Q: What does r²SCAN+rVV10 give for the reaction Ru(tmm)(CO)3 → Ru(tmm)(CO)2* + CO (Ru(tmm)(CO)3 = tricarbonyl(trimethylenemethane)ruthenium) at a full inhibitor layer of CF3COOH (bound by CF3COOH + OH* → C2O2F3* + H2O; 3.4 per nm²), less one molecule per cell, on amorphous SiO2 with 4.1 OH per nm² (1.45 nm² cell) (remark: not checked against measurements; one patch of a glass that a learned potential made; the slab has a lower form)?
A: The reaction energy from the separated reactants to the adsorbed products is 1.08 eV and the overall reaction energy, separated reactants to separated products is 1.24 eV.

Q: What does RPBE on rescaled rev-vdW-DF2 geometries give for substitutional Ir on one Si site 4.4 Å below the Si-terminated C54-TiSi2(111) surface (cell edges a₀ < b₀ < c₀) (remark: the same calculation in rev-vdW-DF2 missed its lab check on pure metals; the clean surface is partly reconstructed)?
A: The formation energy of substitutional Ir on the Si site (referenced to the elemental solids) is 0.44 eV.

Task: estimate the ωB97M-V/C-PCM//B3LYP-D4 result for the aqueous cleavage of the Si-Si bond of SiH(SiH3)2-SiH3 (a cluster model of silicon) by NH2O⁻ (3 further explicit waters, etchant at 1 mol/L, an alternative to the lowest path found, associative path) (remark: this method missed its lab check).
Answer: free energy of activation ΔG_act (25 °C, max. rise from reactants or any prior minimum) 75.5 kJ/mol

Q: What does rev-vdW-DF2//r²SCAN+rVV10 give for RuO4 adsorbed on a full inhibitor layer of diethyl sulfide (bound by Et2S → C4H9S* + ½ H2; 2.7 per nm²), less one molecule per cell, on bare copper(111) (cell footprint 1.48 nm²) (remark: not checked against measurements)?
A: The energy change on adsorption of the intact molecule (negative if bound) is -2.95 eV.

Q: What does PBE0-D3(BJ) give for the gas-phase reaction AsMe2Ph → AsMe2 + Ph (remark: not checked against measurements)?
A: The bond-breaking enthalpy at 298 K is 307.1 kJ/mol and the entropy of reaction at 298 K and 1 bar is 183 J/(mol K).

Task: estimate the r2SCAN result for an O atom (bonded to 2 In and 1 Ga; to 2 In, 1 Ga and 1 Zn without the defect; 3.75 Å from the defect) at interstitial H (charge -1; as H on metal; nearest metals Ga at 1.6 Å, Zn at 2.0 Å, Ga at 2.8 Å, In at 3.0 Å and Ga at 3.3 Å) in InGaZnO4 (amorphous) (remark: not checked against measurements; a learned potential made the glass; usually not the lowest form at this charge; includes a lasting rearrangement of the glass; without the cell's charged background, about 0.2 eV higher per unit of positive charge; with the core hole its sign may differ).
Answer: initial-state contribution to the O 1s binding energy shift from the average over O atoms in the defect-free film 0.41 eV and ΔEB(O 1s, initial state) with respect to the same site in the defect-free cell -0.19 eV

Q: What does PBEsol give for Hf on Si's site in NiSi (Pnma) (remark: not checked against measurements)?
A: The E_f − E_f,min for Hf sites, Ni-rich limit bounded by zero native defect formation energy is 0.00 eV, the E_f − E_f,min for Hf sites, Si-rich limit bounded by zero native defect formation energy is 1.35 eV and the formation energy relative to the most stable Hf site, at the midpoint of the chemical potential range is 0.00 eV.

Q: What does scalar-relativistic PBE0 give for the Li + Pd system (two neutral atoms in free space) (lowest electronic state found, head-on collision, vs. center-of-mass energy) (remark: not checked against measurements)?
A: The r_min at 1000 eV is 0.3231 Å and the r_min at 3000 eV is 0.1903 Å.

Q: What does r²SCAN+rVV10 give for Lu-doped layered hexagonal AlN (25% of cation sites, layers held flat) (σ = 0, single SQS configuration, Al36Lu12N48)?
A: The average AIM (Bader) charge of Al is 2.51 e, the average AIM (Bader) charge of Lu is 1.93 e and the average AIM (Bader) charge of N is -2.36 e.

Task: estimate the RPBE result for a single Al atom adsorbed on Ir(111) (remark: the same calculation in r2SCAN+rVV10 missed its lab check on metal adatoms).
Answer: adsorption energy referenced to the isolated gas-phase atom (negative if bound) -3.942 eV

Task: estimate the r²SCAN+rVV10 result for the reaction nPrCOOH → C4H7O2* + H* (by O-H scission; nPrCOOH = butanoic acid) on amorphous Al2O3 film surface with an areal OH density of 7.2/nm² (cell footprint 1.11 nm²) (remark: one patch of a glass that a learned potential made; the slab has a lower form).
Answer: Bader partial charge on the reacting Al atom in the transition-state structure 2.60 e and Bader partial charge on the reacting H atom in the transition-state structure 0.63 e

Task: estimate the transition-state theory on r²SCAN+rVV10 result for the reaction Ru(EtCp)2 → C14H17Ru* + H* (by C-H scission; Ru(EtCp)2 = bis(ethylcyclopentadienyl)ruthenium) at a full inhibitor layer of acetic acid (bound by AcOH → C2H3O2* + ½ H2; 7.4 per nm²), less one molecule per cell, on bare tungsten(110) (surface cell area 1.48 nm², p = 10 Pa) (remark: not checked against measurements; with estimated vibrations).
Answer: activation energy for reaction out of the adsorbed state from the Arrhenius equation at 250 °C 1.36 eV, log10 of the prefactor of the reaction from the adsorbed state in s⁻¹ at 250 °C 12.6, log10(k/s⁻¹) from the adsorbed state at 250 °C -0.5, log10(k_rev/s⁻¹) at 250 °C 9.5 and log10 of the reaction probability per surface collision at 250 °C -15.4